At the DFT-PBEsol level, ordered Cs$_{0.5}$Na$_{0.5}$PbBr$_{3}$ (P4/mmm) (at a pressure of 2 GPa) shows an atomic volume of 37.1 Å³/atom.
According to PET-OMAD-S+D3(BJ) (machine-learned potential), CdBrI (P$\bar{4}$m2) has a B$_{0}$ of 19 GPa.
According to DFT (r2SCAN), RuAl2 (I4/mmm) has a G$_{H}$ of 136.9 GPa, an E$_{Hill}$ of 329.4 GPa, an elastic stiffness constant C$_{11}$ of 325.6 GPa, an elastic stiffness constant C$_{12}$ of 116.2 GPa, an elastic stiffness constant C$_{13}$ of 119.5 GPa and an elastic stiffness constant C$_{33}$ of 301.5 GPa.
At the revTPSS level, Ni$_{6}$ZnAlC$_{2}$ (P4/mmm) shows a density of states within about 0.2 eV of the Fermi energy of 0.523 states/eV per atom.
According to DFT-PBEsol, Hf$_{2}$ZrO$_{6}$ (P$\bar{3}$m1) (at a pressure of 10 GPa) has an atomic volume of 10.4 Å³/atom.
According to SevenNet-l3i5+D3(BJ) (machine-learned potential), HfSiC$_{2}$ (R3m) (under biaxial strain of +3% in the (0001) plane) has an atomic volume of 13.6 Å³/atom.
According to PET-OMat-S+D3(BJ) (machine-learned potential), IGZO (R3m) has an atomic volume of 12.0 Å³/atom.
According to hybrid DFT (HSE06), BiVN$_{2}$F$_{2}$ (Cmmm) has a net spin moment of 0.28 Bohr magnetons per atom.
According to SCAN, NiSn (Pm$\bar{3}$m) (at the lattice parameters of NiAl) has a net spin moment of 0.00 Bohr magnetons per atom.
At the DFT (r2SCAN) level, SnWO$_{5}$ (Pmc2$_{1}$) (+2% [001] uniaxial strain) (remark: doubtful: two programs disagree under PBEsol) shows a directionally averaged hole effective mass (harmonic mean) of 5.125 m0.
At the PET-OMat-S (machine-learned potential) level, Sr2ZrSnO6 (I4/m) (+1% biaxial strain in the (110) plane) shows an E$_{strain}$ of 2.641 meV per atom and a mean in-plane stress σ$_{∥}$ (positive = tensile) of 3.001 GPa.
At the DFT-PBEsol level, Lu$_{2}$Pt$_{8}$GaSb (R3m) (at a pressure of 20 GPa) shows a volumetric strain of -8.808 %.